Simulation summary

At the DFT-r2SCAN level, Ta3Co20B6 in Fm-3m shows a magnetic moment of 0.79 μB/atom.
At the r2SCAN+rVV10 level, Ba6Bi4O in P4/mnc shows an elongation of the equilibrium shape of 1.09, a flatness of the equilibrium shape of 1, a mean surface energy of the equilibrium shape of 0.52 J/m², a formation energy of a 5 nm particle of -1.243 eV per atom, a sphericity of the equilibrium shape of 0.96 and a share of the equilibrium shape on {001} of 0.0 %.